{"compound": "Nb3Ir", "space_group": "Pm-3n, cubic", "system": "ε_biax = -0.5% in the (001) plane", "method": "DFT (r2SCAN)", "min. optical phonon freq. at Γ (imag. as negative) [1/cm]": 112.7}
{"compound": "Ca2PdInN", "space_group": "P4/mmm, tetragonal", "method": "PET-OMat-S (machine-learned potential)", "min. optical phonon freq. at Γ (imag. as negative) [1/cm]": -59.83}
{"compound": "Sr2SeS2", "space_group": "C2/m, monoclinic", "method": "r2SCAN+D4", "min. optical phonon freq. at Γ (imag. as negative) [1/cm]": 40.40, "mean clamped-ion dielectric constant": 5.742, "polarization-averaged long-wavelength refractive index": 2.396}
{"compound": "Hf2S", "space_group": "P63/mmc", "system": "-1.2% uniaxial strain along [11-20]", "method": "DFT (r2SCAN)", "min. optical phonon freq. at Γ (imag. as negative) [1/cm]": 77.91}